Crystal  Space group  System  Functional  Result
rock-salt ScN  -  ε_biax = +2% in the (111) plane  PET-MAD-S 1.6 (machine-learned potential)  lowest ω_opt(Γ) (< 0 if imaginary) 329.6 cm^-1
AlZn  P-6m2  -  PBEsol  lowest ω_opt(Γ) (< 0 if imaginary) 102.9 cm^-1
Fe5Pd  P-3m1  -  EAM (force field)  lowest ω_opt(Γ) (< 0 if imaginary) 50.20 cm^-1
HfNbN2  P-6m2  -  PBEsol  lowest ω_opt(Γ) (< 0 if imaginary) 142.1 cm^-1
HfSnGe2O8  Cmm2  -  PBEsol  lowest ω_opt(Γ) (< 0 if imaginary) 91.14 cm^-1; average high-frequency dielectric constant 4.617; zero-frequency electronic refractive index (directional average) 2.149
Sr2InVS6  Pmm2  -  PET-OMAD-S (machine-learned potential)  lowest ω_opt(Γ) (< 0 if imaginary) 25.69 cm^-1
RbO3Br  R3m  -  PBEsol  lowest ω_opt(Γ) (< 0 if imaginary) 73.75 cm^-1
GaAlSb2  R3m  -  SevenNet-l3i5 (machine-learned potential)  lowest ω_opt(Γ) (< 0 if imaginary) 43.65 cm^-1